DFT results

According to MACE-MPA-0 (machine-learned potential), In3RhGa2 (space group Immm, no. 71) has a volume per atom of 20.8 A^3/atom.